First-principles data

compound & case & theory & remark & zinc 2p3/2 core-electron binding energy shift (ΔCEBE) from the same level in the substrate [eV] & Zn 2p3/2 CLS in the initial-state approximation, relative to the substrate peak [eV] \\
\hline
hydroxylated w-ZnO(0001) with a bridging OH coverage of 5.6 nm⁻² & surface Zn atom (bonded to 3 O, and to N of the adsorbate; 1.3 Å below the adsorbate-free surface's top heavy atom) beside intact adsorbed HNMe2, adsorbed at an areal density of 0.92/nm² & r2SCAN ΔSCF on r2SCAN+rVV10 geometries & the slab has an unscreened polarization field; the slab's own field lowers the top's lines by roughly 0.2 eV against the substrate's; a bond of the surface opens & 0.21 & 0.18 \\